First-principles data

compound, case, method, remark, "infrared intensity (per cell, field normal to the surface) [km/mol]"
H/Si(001)-(2×1) (fully covered apart from the reacting sites), "band of the rock of SiH2 bonded to Cl and Si (mixed with the motion of the slab's own bonds; one mode per cell) at the reacting site after the step SiH2Cl2(g) → SiH2Cl* + Cl* (at the two atoms of one dimer (bare Si and bare Si)), lateral cell size 2.4 nm²", r2SCAN+rVV10, "not checked against measurements; this method's intensities are noisy on Si and Ge, and weak ones by twofold or more; the product may have lower forms", 0.9
amorphous SiO2 with 4.1 OH/nm², "band of the twist of CH2 bonded to C and N (2 modes per cell) at the reacting site after the step O-H* + O-Hf(NEtMe)3* → (O)2Hf(NEtMe)2* + HNEtMe (earlier: Hf(NEtMe)4 binds at O-H and loses NEtMe as HNEtMe), lateral cell size 1.5 nm²", PBEsol, "not checked against measurements; one small patch, and a learned potential made the glass; the product may have lower forms", 3.4
"β-Si3N4(0001) (NH2: 6.0 nm⁻², NH: 6.0 nm⁻²)", "band of the rock of NH2 bonded to Si (mixed with the Si-N stretch of NH2 bonded to Si; motion of the slab's own bonds; the higher in wavenumber of 2 such; 6 modes per cell) at the reacting site after the step N-MoF5* + NH3 → N-MoF4(NH2)* + HF (earlier: MoF6 binds at N-H and loses F as HF; one surface proton had also moved), lateral cell size 1.5 nm²", r2SCAN+rVV10, "not checked against measurements; the product may have lower forms; less sure, as it couples to atoms that were held", 27